We ran LAK on r2SCAN geometries on a Zn atom (bonded to 4 O; 2.37 Å from the defect) at interstitial H (charge +1; as a hydroxyl; nearest metals Zn at 2.4 Å, Zn at 2.4 Å, Zn at 2.5 Å, Zn at 2.6 Å and In at 2.6 Å) in amorphous In-Zn oxide (In:Zn = 1:2) (remark: such values missed their lab check; a learned potential made the glass) and found that its ⁶⁷Zn quadrupolar coupling constant C_Q is 14.4 MHz. We ran LAK on r2SCAN geometries on a Zn atom (neighbours O at 1.96, 2.01 and 2.05 Å; H at 1.70 Å; nearest metal Zn at 2.90 Å; 1.7 Å from the defect) at an O vacancy holding two H (charge 0; as two H on metals; the missing O was bonded to 4 Zn; nearest metals Zn at 1.6 Å, Zn at 1.8 Å, Zn at 2.3 Å, Zn at 2.6 Å and Zn at 3.4 Å) in amorphous Ga-Zn oxide (Ga:Zn = 1:2) (remark: such values missed their lab check; a learned potential made the glass) and found that its ⁶⁷Zn quadrupolar coupling constant C_Q is 15.9 MHz and its electric-field-gradient (EFG) asymmetry η is 0.64. When a Zn atom (bonded to 4 O; 2.61 Å from the defect) at interstitial H (charge +1; as a hydroxyl; nearest metals Ga at 2.4 Å, Zn at 2.6 Å, Zn at 2.6 Å, Ga at 2.6 Å and Zn at 2.7 Å) in amorphous gallium-zinc oxide (1:1 Ga:Zn) is calculated with LAK on r2SCAN geometries (remark: such values missed their lab check; a learned potential made the glass; the sign means little, as η is near 1), the ⁶⁷Zn quadrupolar coupling constant C_Q is -18.7 MHz. We ran LAK on r2SCAN geometries on a Zn atom (bonded to 4 O; 3.51 Å from the defect) at an O vacancy holding one H (charge +1; as H on metal; the missing O was bonded to 1 In and 2 Zn; nearest metals Zn at 1.8 Å, In at 2.1 Å, Zn at 2.4 Å, Zn at 3.4 Å and Zn at 3.5 Å) in amorphous indium-zinc oxide (1:1 In:Zn) (remark: such values missed their lab check; a learned potential made the glass; the structure isn't a minimum in HSE06) and found that its ⁶⁷Zn quadrupolar coupling constant C_Q is 34.0 MHz. We ran DFT (r2SCAN) on a Zn atom (bonded to 4 O; 2.85 Å from the defect) at two interstitial H from a split H2 (charge 0; as one H on metal and a hydroxyl; the metals nearest to either H are Zn at 1.6 Å, Zn at 2.4 Å, Zn at 2.5 Å, In at 2.6 Å and In at 2.7 Å) in amorphous indium-zinc oxide (1:5 In:Zn) (remark: such values missed their lab check; a learned potential made the glass; includes a lasting rearrangement of the glass) and found that its ⁶⁷Zn quadrupolar coupling constant C_Q is 9.7 MHz and its electric-field-gradient (EFG) asymmetry η is 0.84. When a Zn atom (bonded to 4 O; 3.19 Å from the defect) at an O vacancy holding one H (charge +1; as H on metal; the missing O was bonded to 2 In and 1 Ga; nearest metals In at 1.9 Å, In at 2.1 Å, Ga at 2.8 Å, Zn at 3.3 Å and Ga at 3.4 Å) in amorphous phase of In-Ga-Zn-O with 1:3:2 cation stoichiometry is calculated with LAK on r2SCAN geometries (remark: such values missed their lab check; a learned potential made the glass), the ⁶⁷Zn quadrupolar coupling constant C_Q is 30.2 MHz. When a Zn atom (bonded to 4 O at 1.91 to 2.05 Å) in amorphous gallium-zinc oxide (1:5 Ga:Zn) (undefected host, quenched structure no. 7) is calculated with LAK on r2SCAN geometries (remark: such values missed their lab check; a learned potential made the glass), the ⁶⁷Zn quadrupolar coupling constant C_Q is 22.5 MHz. We ran HSE06 on r2SCAN geometries on a Zn atom (bonded to 5 O; 2.47 Å from the defect) at an O vacancy (charge 0; the missing O was bonded to 1 Ga and 2 Zn; nearest metals Ga at 1.5 Å, Zn at 1.6 Å, Zn at 2.5 Å, Ga at 3.2 Å and Ga at 3.5 Å) in amorphous Ga-Zn oxide (Ga:Zn = 5:1) (remark: such values missed their lab check; a learned potential made the glass) and found that its ⁶⁷Zn quadrupolar coupling constant C_Q is 28.4 MHz. We ran DFT (r2SCAN) on a Zn atom (bonded to 4 O; 3.64 Å from the defect) at an O vacancy (charge 0; the missing O was bonded to 1 Ga and 3 Zn; nearest metals Ga at 1.6 Å, Zn at 1.7 Å, Zn at 1.9 Å, Zn at 2.4 Å and Zn at 3.4 Å) in amorphous phase of In-Ga-Zn-O with 2:1:3 cation stoichiometry (remark: such values missed their lab check; a learned potential made the glass) and found that its ⁶⁷Zn quadrupolar coupling constant C_Q is 18.8 MHz and its electric-field-gradient (EFG) asymmetry η is 0.71. We ran DFT (r2SCAN) on a Zn atom (bonded to 4 O; 3.29 Å from the defect) at two interstitial H from a split H2 (charge 0; as one H on metal and a hydroxyl; the metals nearest to either H are Zn at 1.6 Å, In at 2.7 Å, In at 2.8 Å, Zn at 2.8 Å and In at 3.1 Å) in amorphous phase of In-Ga-Zn-O with 2:1:2 cation stoichiometry (remark: such values missed their lab check; a learned potential made the glass) and found that its ⁶⁷Zn quadrupolar coupling constant C_Q is -18.9 MHz and its electric-field-gradient (EFG) asymmetry η is 0.47. When a Zn atom (bonded to 4 O at 1.95 to 2.09 Å) in amorphous indium-zinc oxide (1:3 In:Zn) (undefected host, quenched structure no. 6) is calculated with LAK on r2SCAN geometries (remark: such values missed their lab check; a learned potential made the glass), the ⁶⁷Zn quadrupolar coupling constant C_Q is 49.3 MHz. We ran LAK on r2SCAN geometries on a Zn atom (bonded to 4 O at 1.93 to 2.00 Å) in amorphous phase of In-Ga-Zn-O with 1:3:6 cation stoichiometry (undefected host, quenched structure no. 5) (remark: such values missed their lab check; a learned potential made the glass) and found that its ⁶⁷Zn quadrupolar coupling constant C_Q is 20.3 MHz. We ran DFT (r2SCAN) on a Zn atom (with a share of the trapped electrons; neighbours O at 2.03, 2.06 and 2.44 Å; nearest metal Ga at 2.43 Å; 1.74 Å from the defect) at an O vacancy (charge 0; the missing O was bonded to 2 Ga and 1 Zn; nearest metals Ga at 1.7 Å, Zn at 1.7 Å, Ga at 2.4 Å, Ga at 3.2 Å and Ga at 3.5 Å) in amorphous gallium-zinc oxide (2:1 Ga:Zn) (remark: such values missed their lab check; a learned potential made the glass; the sign means little, as η is near 1) and found that its ⁶⁷Zn quadrupolar coupling constant C_Q is 20.8 MHz and its electric-field-gradient (EFG) asymmetry η is 0.93. When a Zn atom (with a share of the trapped electrons; neighbours O at 1.94, 2.05 and 2.08 Å; nearest metal Zn at 2.41 Å; 1.74 Å from the defect) at an O vacancy with one H 3.7 Å away (charge -1; as H on metal; the missing O was bonded to 1 In and 2 Zn; the metals nearest to the vacant site are Zn at 1.7 Å, In at 1.8 Å, Zn at 1.8 Å, Zn at 3.0 Å and In at 3.4 Å) in amorphous indium-zinc oxide (2:1 In:Zn) is calculated with DFT (r2SCAN) (remark: such values missed their lab check; a learned potential made the glass; it may ionize in a larger cell; metals trap two of the electrons, and in HSE06 such forms are almost never as stable as charge +1; the sign means little, as η is near 1), the ⁶⁷Zn quadrupolar coupling constant C_Q is -12.6 MHz and the electric-field-gradient (EFG) asymmetry η is 0.86. When a Zn atom (bonded to 4 O; 3.23 Å from the defect) at an O vacancy with one H 2.2 Å away (charge -1; as H on metal; the missing O was bonded to 1 Ga and 2 Zn; the metals nearest to the vacant site are Zn at 1.6 Å, Ga at 1.7 Å, Zn at 1.7 Å, Zn at 2.7 Å and Zn at 3.3 Å) in InGaZnO4 in the amorphous phase is calculated with DFT (r2SCAN) (remark: such values missed their lab check; a learned potential made the glass; it may ionize in a larger cell; metals trap two of the electrons, and in HSE06 such forms are almost never as stable as charge +1; the sign means little, as η is near 1), the ⁶⁷Zn quadrupolar coupling constant C_Q is -29.7 MHz and the electric-field-gradient (EFG) asymmetry η is 0.97. When a Zn atom (bonded to 4 O at 1.92 to 2.10 Å) in amorphous phase of In-Ga-Zn-O with 1:1:2 cation stoichiometry (undefected host, quenched structure no. 7) is calculated with LAK on r2SCAN geometries (remark: such values missed their lab check; a learned potential made the glass), the ⁶⁷Zn quadrupolar coupling constant C_Q is 19.7 MHz.